DFT results

Q: What does r2SCAN give for monoclinic BaAg2TiF8 (P2/m, #10) ((100)-plane biaxial strain: +1.5%, cell clamped out of plane)?
A: The E_strain is 2.415 meV per atom and the direction-averaged in-plane stress σip (positive for tension) is 1.563 GPa.